Simulation summary

Rb2SbBrCl4 (P1) by r2SCAN+rVV10 → heat of formation -1.65 eV/atom
V2Nb2SrO11 (Cm, no. 8) by r2SCAN meta-GGA → heat of formation -2.87 eV/atom
BaK2Br6 (P4/mmm, no. 123) by r2SCAN meta-GGA → heat of formation -1.66 eV/atom
HoRbF4 (P6/mmm, no. 191) by r2SCAN+rVV10 → heat of formation -3.98 eV/atom
FeCuCa2O3S (P4/nmm, no. 129) by r2SCAN meta-GGA → heat of formation -2.11 eV/atom
TlPd2Rb (Cmmm, no. 65) by r2SCAN meta-GGA → heat of formation -0.17 eV/atom
GaY3Ge (Pnma, no. 62) by r2SCAN meta-GGA → heat of formation -0.69 eV/atom
Ti5K2O8N2 (Cm, no. 8) by r2SCAN+rVV10 → heat of formation -2.81 eV/atom